Computed values

At the r²SCAN+U level, K2PtNp3O12 (R-3m, No. 166) shows an average Bader volume of K of 24.8 Å³, an average Bader volume of Pt of 12.3 Å³, an average Bader volume of Np of 14.2 Å³ and an average Bader volume of O of 16.4 Å³.
At the r²SCAN+rVV10 shifted to the HSE06 gap level, Cs2Ca2US6 (C2/m, No. 12) shows a computed E_onset − E_g of 0.40 eV, a lowest photon energy with direct absorption coefficient α_dir ≥ 10 μm⁻¹ of 3.03 eV, a direct absorption coefficient at 589 nm of 0.00 per μm and a maximum theoretical PV efficiency for a 0.5-micrometer-thick absorber (direct absorption only) of 6.9 %.
At the r2SCAN level, Y2PdSn (Amm2, No. 38) shows an average Bader volume of Y of 17.3 Å³, an average Bader volume of Pd of 31.7 Å³ and an average Bader volume of Sn of 34.5 Å³.
At the r²SCAN+U level, Mn2MoO6 (P42/mnm, No. 136) shows a nearest-neighbour Mn–O distance of 1.93 Å and a nearest-neighbour Mo–O distance of 1.94 Å.